Computed values

| Formula | Symmetry | Functional | Result |
|---|---|---|---|
| In$_{3}$AlGaP$_{5}$ | Pm | PBEsol | D$_{calc}$ 4.252 g/cm^3; mean distance to the closest neighbouring atom 2.429 Å; a 6.982 Å; b-axis length 4.044 Å; unit-cell parameter c 16.65 Å; angle β between the conventional lattice vectors a and c 97.95 deg |
| SrPbSn$_{2}$O$_{6}$ | I$\bar{4}$2m | HSE06 | D$_{calc}$ 7.821 g/cm^3; mean distance to the closest neighbouring atom 2.166 Å; a 5.690 Å; unit-cell parameter c 8.238 Å; average bond length from Sr to its 8 closest atoms 2.723 Å; average bond length from Pb to its 8 closest atoms 2.736 Å |
| Ti$_{3}$MoS$_{4}$Se$_{2}$Te$_{2}$ | Cm | r²SCAN+D3(BJ) | D$_{calc}$ 4.960 g/cm^3; mean distance to the closest neighbouring atom 2.476 Å; a 11.91 Å; b-axis length 6.782 Å; unit-cell parameter c 7.525 Å; angle β between the conventional lattice vectors a and c 120.7 deg |
| Ba2Y4Se5S | C2/m | r²SCAN | D$_{calc}$ 5.480 g/cm^3; mean distance to the closest neighbouring atom 2.904 Å; a 22.38 Å; b-axis length 4.160 Å; unit-cell parameter c 7.266 Å; angle β between the conventional lattice vectors a and c 108.7 deg |
| NbCrPt$_{14}$ | P$\bar{1}$ | PBEsol | D$_{calc}$ 19.96 g/cm^3; mean distance to the closest neighbouring atom 2.717 Å; a 4.799 Å; b-axis length 7.295 Å; unit-cell parameter c 7.333 Å; average bond length from Nb to its 12 closest atoms 2.753 Å |
| PtPdS$_{4}$ | C2/m | r²SCAN+D3(BJ) | D$_{calc}$ 6.567 g/cm^3; mean distance to the closest neighbouring atom 2.385 Å; average bond length from Pd to its 6 closest atoms 2.393 Å |
| Be$_{2}$Ge$_{2}$PSb$_{2}$As | P1 | r²SCAN | D$_{calc}$ 4.884 g/cm^3; mean distance to the closest neighbouring atom 2.301 Å; a 5.587 Å; b-axis length 5.596 Å; unit-cell parameter c 6.830 Å; average bond length from As to its 4 closest atoms 2.359 Å |
| Zr6TeSSe10 | P1 | r²SCAN+rVV10 | D$_{calc}$ 5.291 g/cm^3; mean distance to the closest neighbouring atom 2.669 Å; a 7.331 Å; b-axis length 7.595 Å; unit-cell parameter c 9.835 Å; average bond length from S to its 3 closest atoms 2.567 Å |
| Sc$_{5}$SiSe$_{2}$S$_{2}$ | C2/m | r²SCAN | D$_{calc}$ 4.068 g/cm^3; mean distance to the closest neighbouring atom 2.625 Å; a 12.01 Å; b-axis length 5.365 Å; unit-cell parameter c 8.480 Å; angle β between the conventional lattice vectors a and c 134.8 deg |
| CaMg$_{2}$CdTe$_{4}$ | I4/mmm | PBEsol | D$_{calc}$ 5.325 g/cm^3; mean distance to the closest neighbouring atom 2.971 Å; a 6.076 Å; unit-cell parameter c 12.02 Å; average bond length from Te to its 6 closest atoms 3.028 Å |
| La3GdCd12 | P-6m2 | PBEsol | D$_{calc}$ 8.182 g/cm^3; mean distance to the closest neighbouring atom 3.092 Å; a 6.767 Å; unit-cell parameter c 9.841 Å; average bond length from Gd to its 12 closest atoms 3.278 Å; average bond length from La to its 12 closest atoms 3.311 Å |
| Y$_{4}$NiPd$_{3}$As$_{4}$ | Pm | PBEsol | D$_{calc}$ 7.859 g/cm^3; mean distance to the closest neighbouring atom 2.655 Å; a 6.916 Å; b-axis length 4.081 Å; unit-cell parameter c 7.735 Å; angle β between the conventional lattice vectors a and c 90.88 deg |
| Mg2Hg2Zn3CdS8 | Pm | HSE06 | D$_{calc}$ 4.631 g/cm^3; mean distance to the closest neighbouring atom 2.413 Å; a 6.946 Å; b-axis length 3.998 Å; unit-cell parameter c 13.31 Å; angle β between the conventional lattice vectors a and c 100.1 deg |
| Hf$_{2}$FeCo$_{4}$Ni$_{2}$ | C2 | r²SCAN | D$_{calc}$ 11.04 g/cm^3; mean distance to the closest neighbouring atom 2.428 Å; a 4.675 Å; b-axis length 8.146 Å; unit-cell parameter c 6.305 Å; angle β between the conventional lattice vectors a and c 106.4 deg |
| Ti12Ir2CuNi | Fm-3 | r²SCAN | D$_{calc}$ 7.279 g/cm^3; mean distance to the closest neighbouring atom 2.543 Å; a 9.955 Å; average bond length from Cu to its 12 closest atoms 2.796 Å; average bond length from Ni to its 12 closest atoms 2.758 Å |
| Hf$_{5}$Nb$_{4}$C$_{6}$ | P1 | PBEsol | D$_{calc}$ 10.88 g/cm^3; mean distance to the closest neighbouring atom 2.192 Å; a 5.524 Å; b-axis length 5.569 Å; unit-cell parameter c 7.764 Å; average bond length from Hf to its 3 closest atoms 2.255 Å |